Computed values

With PBEsol, we obtain for Zr4Ge3Sn (P3m1) ((0001)-plane biaxial strain: +2.4%) a volume of 21.9 A^3/atom.